Simulation summary

Q: What does DD-PBE0 give for H interstitial in low-density amorphous InGaZnO4 (5.24 g/cm³) (model 2 (168 atoms/cell)) (remark: a learned potential made the glass; not checked against measurements)?
A: The transition level below conduction band (+1/-1, between each charge's most stable site, counting only the hydride at -1) is -0.21 eV and the transition level below conduction band (+1/-1, between each charge's most stable site) is 0.11 eV.

Q: What does transition-state theory on r2SCAN+rVV10 give for the reaction O-H* + Hf(OiPr)4 → O-Hf(OiPr)3* + iPrOH (Hf(OiPr)4 = tetraisopropoxohafnium) on β-Si3N4(0001) with 6.0 OH and 6.0 NH per nm² (1.50 nm² cell, gas at 10 Pa) (remark: this method missed its lab check on sticking probabilities; the slab has a lower form)?
A: The Arrhenius activation energy of the reaction from the adsorbed state (250 °C) is 0.32 eV, the log10 of the prefactor of the reaction from the adsorbed state in s⁻¹ (250 °C) is 12.7, the log10 of the rate constant of the reaction from the adsorbed state in s⁻¹ (250 °C) is 9.7, the log10 of the reverse rate constant in s⁻¹ (250 °C) is 10.3 and the log10 of the reaction probability per collision (250 °C) is 0.0.